Computed values

WRu2Cu in Pmmm
functional: PET-MAD-S 1.6 (machine-learned potential)
K0: 251 GPa

ordered Pt2Ge0.5Si0.5 in P4/mmm
functional: HSE06
K0: 213 GPa

Cu6SnWSeS7 in R3m
functional: PBEsol
K0: 64 GPa

ordered Cd0.2Zn0.8Se0.4Te0.6 in R3m
functional: Stillinger-Weber (force field)
K0: 61 GPa

Zr3SSeTe4 in P3m1
functional: rVV10
K0: 31 GPa

Cs2RuZnC6N6 in Fm-3m
functional: PBEsol
K0: 62 GPa

Pt2Si in Fm-3m
functional: r2SCAN
K0: 232 GPa

MgSc2Se4 (magnesium scandium selenide) in I-42m
functional: GAM
K0: 24 GPa

Fe4Pd5 in I4/mmm
functional: MACE-MPA-0 (machine-learned potential)
remark: doubtful: the cell is unstable against strain in DFT
K0: 162 GPa

ScAl2B2N5 in Imm2
functional: PET-OMat-S (machine-learned potential)
K0: 214 GPa

ZrAuGe2 in P4/nmm
functional: HSE06
K0: 127 GPa

GaSb (gallium antimonide) in R-3m
functional: r2SCAN
K0: 51 GPa
measured: GaSb (zincblende, F-43m): bulk modulus = 57 GPa